First-principles data

crystal & case & functional & remark & greatest recoil energy of any of the slab's F atoms [eV] \\
\hline
a-Al$_2$O$_3$ with F (reconstructed) & one impact of a neutral 15 eV Ar atom, θ = 0°, impact point 0.1 Å from the uppermost Al atom, impact parameter 0.84 Å to an F at +1.3 Å and 0.10 Å to an Al at 0 Å relative to the top, T$_s$ = 0 K & r2SCAN molecular dynamics & one trajectory, not a mean; a learned potential made the glass & 7.91 \\
Si(100)-(2×1)-H (one per dimer atom) with 3.4 F per nm² in place of H & one impact of a neutral 25 eV Ar atom, normal incidence, b(F) = 1.44 Å and b(Si) = 1.75 Å, with F 1.5 Å above the top and Si at it, T$_s$ = 0 K & r2SCAN molecular dynamics & one trajectory, not a mean & 3.83 \\